Calculated properties

We ran PBEsol on r2SCAN+rVV10 geometries on perovskite SrZrO3 ((001) film at -1% biaxial strain, space group P21/m, pseudocubic axes a ≤ b) (remark: not checked against measurements) and found that its ⟨Z*aa⟩ of O is -2.82 e, its mean Born effective charge Z*bb of O is -2.80 e and its mean Z*cc(O) is -2.80 e.
We ran PBEsol + Kubo-Greenwood on randomly distributed O interstitials in cubic W (Im-3m) (12.0 per 100 lattice sites, atoms at rest, averaged over directions) (remark: not checked against measurements; spin-orbit coupling, which is left out, would probably raise it; not fully relaxed) and found that its residual electrical resistivity is 90.6 uOhm cm and its concentration-normalised residual resistivity of the defects is 7.5 μΩ cm per % of sites.
When the PH(NCO)⁺ + H + 2e⁻ channel in electron ionization of gaseous PH2(NCO) is calculated with r2SCAN-D4//ωB97X-D3(BJ) (remark: not checked against measurements), the minimum energy thermochemically required for the reaction at 0 K is 11.81 eV.
When an O vacancy near the interface of HfO2 on SiO2 on Si(001) (4.5 Å into the amorphous HfO2 from interface 2, the first interface of SiO2 with HfO2, at a site bonded to 3 Hf) is calculated with HISS (remark: one site in one model; a metastable level in HSE06; the glass itself may hold the carrier; a nearby site is lower; a lower state of another sort isn't counted; not converged with the cell's size; the same calculation in HSE06 missed its lab check), the thermodynamic transition level ε(+1/0) relative to the Si valence band maximum is 1.30 eV.